{"formula": "Mg1 Se1 Te1 Zn1", "sg": "R3m, no. 160", "xc": "PBEsol", "shear modulus (Hill average) [GPa]": 18.20, "Young's modulus (Hill average) [GPa]": 48.53, "elastic constant C11 [GPa]": 81.10, "elastic constant C12 [GPa]": 37.00, "elastic constant C13 [GPa]": 30.21, "elastic constant C33 [GPa]": 79.64}
{"formula": "Br2 Cs1", "sg": "C2/m, no. 12", "xc": "PBEsol", "shear modulus (Hill average) [GPa]": 3.12, "Young's modulus (Hill average) [GPa]": 8.47, "Poisson's ratio (Hill average)": 0.358, "longitudinal speed of sound in a polycrystal [km/s]": 1.970, "transverse speed of sound in a polycrystal [km/s]": 0.926, "elastic Debye temperature [K]": 87.56}
{"formula": "TiPtS3Se", "sg": "Cm", "xc": "rVV10", "shear modulus (Hill average) [GPa]": 23.24, "Young's modulus (Hill average) [GPa]": 59.06, "Poisson's ratio (Hill average)": 0.270}
{"formula": "Ca1 Cd2 Cs2 S4", "sg": "C2/m, no. 12", "xc": "PET-OMAD-S (machine-learned potential)", "shear modulus (Hill average) [GPa]": 15.97, "Young's modulus (Hill average) [GPa]": 40.34, "Poisson's ratio (Hill average)": 0.263, "longitudinal speed of sound in a polycrystal [km/s]": 3.376, "transverse speed of sound in a polycrystal [km/s]": 1.914, "elastic Debye temperature [K]": 208.9}
{"formula": "Mg1 O3 V1", "sg": "Cmcm, no. 63", "xc": "r2SCAN", "shear modulus (Hill average) [GPa]": 36.28, "Young's modulus (Hill average) [GPa]": 99.06, "largest spin moment on one atom [μB]": 1.025, "Poisson's ratio (Hill average)": 0.365, "longitudinal speed of sound in a polycrystal [km/s]": 7.607, "transverse speed of sound in a polycrystal [km/s]": 3.505}
{"formula": "Cl1 I1 O4 Pb2 Sb2", "sg": "Amm2, no. 38", "xc": "PBE0", "shear modulus (Hill average) [GPa]": 20.11, "Young's modulus (Hill average) [GPa]": 50.60, "highest zone-centre vibration of the computed cell [cm⁻¹]": 579.6, "energy of mixing from PbSbO2I and PbSbO2Cl in the Cmcm structure [meV/atom]": 14.50, "Poisson's ratio (Hill average)": 0.258, "longitudinal speed of sound in a polycrystal [km/s]": 2.974}
{"formula": "MgCd2S2Se", "sg": "Cm", "xc": "r2SCAN", "shear modulus (Hill average) [GPa]": 17.55, "Young's modulus (Hill average) [GPa]": 47.78, "Poisson's ratio (Hill average)": 0.361, "longitudinal speed of sound in a polycrystal [km/s]": 4.366, "transverse speed of sound in a polycrystal [km/s]": 2.033, "elastic Debye temperature [K]": 231.3}
{"formula": "Au3Zn", "sg": "P-6m2", "xc": "SevenNet-0 (machine-learned potential)", "shear modulus (Hill average) [GPa]": 12.40, "Young's modulus (Hill average) [GPa]": 35.99, "elastic constant C11 [GPa]": 127.2, "elastic constant C12 [GPa]": 113.0, "elastic constant C13 [GPa]": 120.7, "elastic constant C33 [GPa]": 188.3}